First-principles data

PET-OMat-S (machine-learned potential) gives Mg₄AuTl (I422, #97) (remark: without LO-TO splitting) an ω_max(Γ) of 246 cm^-1.
HSE06 hybrid DFT predicts that TaV₂SiC₄ (P3m1, #156) (P = 4.5 GPa) (remark: without LO-TO splitting) has an ω_max(Γ) of 766 cm^-1.
r2SCAN meta-GGA predicts that AlBAs₂ (P4̄m2, #115) (under biaxial strain of +1.5% in the (001) plane) (remark: without LO-TO splitting) has an ω_max(Γ) of 616 cm^-1.
PET-MAD-S 1.6+D3(BJ) (machine-learned potential) gives LuAsS₂ (Cm, #8) (remark: without LO-TO splitting) an ω_max(Γ) of 369 cm^-1.
HSE06 hybrid DFT predicts that YHfPtPd (F-43m) (remark: without LO-TO splitting) has an ω_max(Γ) of 177 cm^-1.
DFT (PBEsol) predicts that Ta₄Pd₅Pt (Cmmm, #65) (remark: without LO-TO splitting) has an ω_max(Γ) of 208 cm^-1.
DFT (PBEsol) predicts that Ba₃SrMg₂S₆ (Cm, #8) (remark: without LO-TO splitting) has an ω_max(Γ) of 306 cm^-1.
HSE06 hybrid DFT gives CdAl₄Sb₄S (R3m, #160) (remark: without LO-TO splitting) an ω_max(Γ) of 440 cm^-1.